With ωB97X-D3(BJ), we obtain for gaseous Zr(MeCp)2(OMe)⁺ (singlet, cation of: methoxobis(methylcyclopentadienyl)zirconium) a Hirshfeld charge on Zr of 0.72 e, a Hirshfeld charge on each methylcyclopentadienyl ligand of 0.20 e and a total Hirshfeld charge of the OCH₃ ligand of -0.12 e. Calculations on the band of the wag of GeH2 bonded to two Si (mixed with the twist of GeH2 bonded to two Si; one mode per cell) at the reacting site before the step H* + H* → H2(g) (with both atoms from the first of two neighbouring top atoms that aren't dimerised (SiH-H and GeH-H); each site atom also has an outer H) on H-covered Si(001)-2×1 (2.4 nm² cell) with rev-vdW-DF2 (remark: not checked against measurements) yield an infrared intensity I⊥ (per cell, field perpendicular to the surface plane) of 0.0 km/mol. Calculations on tetragonal niobium silicide Nb₃Si₂ (P4/mbm) with r2SCAN+rVV10//rev-vdW-DF2 yield a ΔEf of -0.72 eV per atom. Calculations on the reaction O-SiMe3* + SiCl4 → O-SiCl3* + SiMe3Cl (inhibitor's displacement; following O-H* + SiMe3(NMe2) → O-SiMe3* + HNMe2; the grafted Si is bonded to one O of the surface) on SiO₂(101) surface (α-cristobalite) bearing 4.9 OH/nm² as single silanols (in-plane supercell area 1.63 nm²) with RPBE//r2SCAN+rVV10 (remark: not checked against measurements) yield a transition-state energy relative to the adsorbed state of 3.82 eV, a relative energy of the transition state (zero = separated reactants) of 4.13 eV, a reverse activation barrier measured from the adsorbed final state of 4.03 eV and an overall barrier height, largest energy difference between any state and a later, higher one, counting desorption of 4.13 eV. With HSE06 on r2SCAN+rVV10 geometries, we obtain for wurtzite Al₀.₆₇Sc₀.₃₃N containing 16.7 at.% lanthanum relative to total cations ((0001) film, 0% biaxial strain, Al₂₄Sc₁₆La₈N₄₈ SQS cell, homogeneous polarization switching via the h-BN-like structure) a calculated energy band gap (at the transition state) of 2.15 eV. Calculations on interstitial Cl in amorphous In2O3 (charge -1, as a chloride ion, with Cl bonded to In at 2.67 Å, In at 2.84 Å, In at 2.87 Å, In at 2.88 Å) with DFT (r2SCAN) (remark: a learned potential made the glass) yield a highest harmonic LVM wavenumber of the defect in a rigid host of 265 1/cm and an atoms-in-molecules (AIM) charge on that chlorine atom of -0.71 e. With DFT (r2SCAN), we obtain for an O atom (bonded to 2 Ga and 1 Zn; 2.87 Å from the defect) at an O vacancy (charge 0; the missing O was bonded to 1 Ga and 3 Zn; nearest metals Zn at 1.4 Å, Ga at 1.6 Å, Zn at 2.0 Å, Zn at 2.0 Å and Ga at 3.1 Å) in amorphous mixed oxide of indium, gallium and zinc in the atomic proportions 1:3:2 (remark: not checked against measurements; a learned potential made the glass; with the core hole its sign may differ) an initial-state oxygen 1s core-electron binding energy minus its mean value in the film without defects of 0.10 eV and an initial-state chemical shift of the O 1s XPS binding energy from the same atom's defect-free value of 0.01 eV. With PBE0-D3(BJ)/SMD//B3LYP-D4, we obtain for Si-Si bond scission by OH⁻(aq) across the SiH-Si dimer of the H-passivated Si9 cage cut from Si(100) to model silicon (3 additional explicit water molecules, 1 M etchant, associative mechanism) (remark: this method missed its lab check) a Gibbs free energy change from the separated reactants to the product complex at 25 °C of -44.6 kJ/mol. With ωB97M-V/SMD//B3LYP-D4, we obtain for Si-Si bond cleavage in SiH₂(SiH₃)-SiH₃ (a cluster model of silicon) by HF in aqueous solution (with 3 extra water molecules treated explicitly, 1 mol L⁻¹ etchant, direct pathway involving no adduct) (remark: this method missed its lab check) a ΔG‡(25 °C, largest rise from reactants or any earlier minimum) of 103.8 kJ/mol, a log10(k_Eyring/s⁻¹) per bond at 25 °C with 1 mol/L etchant of -5.4 and a log k2 (Eyring, per bond, k2 in M⁻¹ s⁻¹, 25 °C, infinite dilution) of -5.4. Calculations on the reaction O-H* + SiMe3(NMe2) → O-SiMe3* + HNMe2 (first ligand exchange) on hydroxylated (010) surface of β-Ga₂O₃ with terminal and bridging OH densities of 5.8 and 5.8 nm⁻², respectively (in-plane supercell area 1.37 nm²) with RPBE//r2SCAN+rVV10 (remark: not checked against measurements) yield a pre-reaction adsorption energy, negative when bound of 0.11 eV and an energy of the separated products relative to the separated reactants of -0.41 eV. Calculations on thiospinel Co₂NiS₄ (after r2SCAN structural relaxation) with DFT-PBEsol yield a ρλ at constant λ of 24.7 ×10⁻¹⁶ Ω m². Calculations on an O atom (neighbours Ga at 1.78 Å (which has 4 O), Zn at 1.92 Å (4 O), Zn at 1.94 Å (3 O); 2.42 Å from the defect) at an O vacancy holding two H (charge +1; as two H on metals; the missing O was bonded to 1 In and 3 Zn; nearest metals Zn at 1.8 Å, In at 2.0 Å, Zn at 2.1 Å, Zn at 3.0 Å and Zn at 3.1 Å) in low-density amorphous InGaZnO₄ (4.75 g/cm³) with HSE06 on r2SCAN geometries (remark: a learned potential made the glass; the structure isn't a minimum in HSE06; this form is never the stable one in HSE06) yield a Fermi contact coupling A_iso of ¹⁷O of -27.0 MHz, a principal ¹⁷O HFCC (smallest in magnitude) of -6.2 MHz, an intermediate-magnitude principal value of the ¹⁷O hyperfine tensor of -6.3 MHz and a ¹⁷O hyperfine tensor eigenvalue of greatest magnitude of -68.7 MHz. With RPBE//rev-vdW-DF2, we obtain for the bond scission of adsorbed N(CH₃)₃ that gives CH₃N(CH₂)CH₃* and H* on ruthenium (0001) (remark: not checked against measurements) a ΔE_rxn (species adsorbed separately) of -0.15 eV. Calculations on atomic Cl adlayer on Al/Ni-terminated NiAl(110) (slab cell with a surface area of 0.94 nm²) with r2SCAN+rVV10//rev-vdW-DF2 (remark: not checked against measurements; lies above a mixture of thinner and denser layers in rev-vdW-DF2) yield an E_form per adsorbate (mean, 3.2 nm⁻², Cl₂(g) reference) of -2.17 eV, an E_form per adsorbate (mean, 4.3 nm⁻², Cl₂(g) reference) of -2.18 eV, an E_form per adsorbate (mean, 5.3 nm⁻², Cl₂(g) reference) of -2.20 eV and an E_form per adsorbate (mean, 7.5 nm⁻², Cl₂(g) reference) of -2.22 eV. With r2SCAN + SOC + Boltzmann transport with a constant mean free path, we obtain for hexagonal lanthanum iridium germanide LaIr₃Ge₂ (P6/mmm) (after r2SCAN structural relaxation) (remark: the same calculation in r2SCAN missed its lab check; so anisotropic that a polycrystal's value can lie far from the mean) a Hall carrier concentration nH at 295 K (from the magnitude of the mean RH) of 1.62 ×10²² cm⁻³ and a Hall mobility at 295 K normalized to a 1 nm mean free path of 2.05 cm²/Vs. With RPBE//rev-vdW-DF2, we obtain for the reaction BH2Cl* → BHCl* + H* on Rh(111) (remark: no saddle was found on the path; further bonds break past the saddle; the top lies below the separated reactants or products) an activation energy along the proposed path, from the adsorbed reactant of -0.01 eV and an E_max(proposed path) − E(gas-phase reactant) of -1.45 eV. With ωB97M-V//ωB97X-D3(BJ), we obtain for dissociative electron capture by gaseous CH₂F to give CH₂ + F⁻ (remark: not checked against measurements) a thermochemical threshold Eth(0 K) of 1.83 eV. With B2GP-PLYP-D3(BJ)//ωB97X-D3(BJ), we obtain for the gas-phase ion-pair formation e⁻ + GaCl2(NSi2H6) → GaCl(NSi2H6)⁺ + Cl⁻ + e⁻ (remark: not checked against measurements) a thermochemical threshold Eth(0 K) of 7.99 eV. With ωB97M-V without VV10//ωB97X-D3(BJ), we obtain for gaseous MoCl6 (name: molybdenum hexachloride) (remark: not checked against measurements) a mean static electronic polarizability volume α′ of 22.5 Å^3. Calculations on F diffusing interstitially in α-Al₂O₃ (R-3c) (path: the lowest for long-range travel, charge -1) with hybrid DFT (HSE06) (remark: not checked against measurements) yield a minimum eigenvalue of ΔPij = Pij(saddle) − ⟨Pij(ground state)⟩, averaged over orientations, P being the elastic dipole tensor (positive for expansion) of -3.8 eV, a middle eigenvalue of ΔP = P_saddle − ⟨P_ground state⟩, with ⟨ ⟩ the average over orientations (positive for lattice expansion) of 2.5 eV and a maximum eigenvalue of the elastic dipole difference P_saddle − ⟨Pgs⟩, with ⟨ ⟩ the average over orientations (positive = expansive) of 16.2 eV. Calculations on vacancy-compensated ZrO₂:Al (space group P42/nmc, 12.5 at.% Al on a cation basis, 3.12% of O sites empty, dopants successively filling neighboring cation planes ⊥ b of the polar phase) (fully relaxed Zr₂₈Al₄O₆₂ supercell) with r2SCAN+rVV10 yield a unit-cell volume per cation site of 32.80 Å^3. With transition-state theory on PBE0-D3(BJ), we obtain for the gas-phase reaction ZrMe4 + H2O → ZrMe3(OH) + CH4 (remark: not checked against measurements; the reactants first form a complex; the barrier from the reactants' complex may be much higher) a log10 of the rate per molecule in s⁻¹ at a co-reactant partial pressure of 100 Pa and 200 °C of 4.4, a log10 of the rate per molecule in s⁻¹ at a co-reactant partial pressure of 100 Pa and 300 °C of 4.2 and a log10 of the rate per molecule in s⁻¹ at a co-reactant partial pressure of 100 Pa and 400 °C of 4.1. With ωB97M-V//r2SCAN+rVV10, we obtain for H2O adsorbed on fluorinated wurtzite ZnO(0001), with 5.6 bridging F per nm² (coverage 0.92 per nm², intact) (remark: not checked against measurements; the slab has an unscreened polarization field; a bond of the surface opens) an energy of adsorption, negative when adsorption is favorable of -1.06 eV. Calculations on the reaction MoO₂(CH₃)Cl* + H* → MoO₂Cl* + CH₄* on the Mo(110) surface with harmonic transition-state theory on RPBE//rev-vdW-DF2 (remark: the saddle is only one stage's, and another may be higher; DFT didn't follow the whole path) yield a log10(kf/s⁻¹) at 200 °C, per site at unit coverages of 5.3, a log10(kf/s⁻¹) at 300 °C, per site at unit coverages of 6.8, a log10(kf/s⁻¹) at 400 °C, per site at unit coverages of 7.8 and a common logarithm of the rate constant of the back reaction in s⁻¹ per site, at 300 °C and unit coverages of 2.9.